Computed values

Task: estimate the r2SCAN+rVV10 result for alpha-BeI2.
Answer: bulk over shear modulus 1.60, longitudinal sound speed 2.10 km/s, transverse sound speed 1.22 km/s, mean sound speed 1.36 km/s, Debye temperature 125 K and minimum lattice thermal conductivity 0.24 W/(m K)

Q: What does DFT-r2SCAN give for OsTh2Si3 (space group #69)?
A: The states at the Fermi level is 0.52 per eV per atom.

Task: estimate the DFT-r2SCAN result for TaLi4O4 (space group #87).
Answer: net magnetic moment 0.00 μB per atom

Q: What does r2SCAN+U give for NaCrGe2O6 (space group C2/c)?
A: The electrons per atom (filled shells, Cr 3d) is 4.0, the band centre from the valence band top (filled shells, Cr 3d) is -2.05 eV, the electrons per atom (filled shells, Ge 4s) is 0.5, the band centre from the valence band top (filled shells, Ge 4s) is -8.09 eV, the electrons per atom (filled shells, Ge 4p) is 1.0 and the band centre from the valence band top (filled shells, Ge 4p) is -4.98 eV.

Task: estimate the DFT-r2SCAN result for CrLa2BaN4 (space group #63).
Answer: largest spin moment within a sphere 1.32 μB

Q: What does DFT-HSE06 give for Y2CaTe4 (space group #63)?
A: The theoretical least direct gap is 1.51 eV, the theoretical band gap with spin-orbit coupling is 0.78 eV and the theoretical least direct gap with spin-orbit coupling is 1.34 eV.

Q: What does DFT-r2SCAN give for Pd2AgAu3In3 (space group P-62m)?
A: The states at the Fermi level per eV per atom of its element (Pd 4d) is 0.22, the states at the Fermi level per eV per atom of its element (Ag 4d) is 0.039, the states at the Fermi level per eV per atom of its element (Au 5d) is 0.079, the states at the Fermi level per eV per atom of its element (In 5s) is 0.079 and the states at the Fermi level per eV per atom of its element (In 5p) is 0.31.

Q: What does DFT-r2SCAN give for MgIr2B2 (space group Fddd)?
A: The states at the Fermi level per eV per atom of its element (Ir 5d) is 0.088 and the states at the Fermi level per eV per atom of its element (B 2p) is 0.076.

Q: What does DFT-r2SCAN give for CrWP (space group #62) (remark: metallic, and in good metals electrons carry most of the heat)?
A: The bulk over shear modulus is 2.36, the longitudinal sound speed is 5.78 km/s, the transverse sound speed is 3.01 km/s, the mean sound speed is 3.37 km/s, the Debye temperature is 429 K and the minimum lattice thermal conductivity is 1.2 W/(m K).

Task: estimate the DFT-r2SCAN result for Au4LaSb (space group #216).
Answer: bulk modulus 106 GPa

Q: What does DFT-r2SCAN give for Ni16Ti7Sc6 (space group #225)?
A: The mean Bader charge (Sc) is 1.49 e, the mean Bader charge (Ti) is 1.24 e and the mean Bader charge (Ni) is -1.08 e.

Task: estimate the r2SCAN+U result for K2Fe(SO4)2·2H2O (space group #2).
Answer: field gradient Vzz (K) 1.10 ×10²¹ V/m², field gradient's asymmetry (K) 0.76, quadrupole coupling size (K) 1.60 MHz, highest NQR line (K) 0.876 MHz, field gradient Vzz (Fe) 18.8 ×10²¹ V/m² and field gradient's asymmetry (Fe) 0.13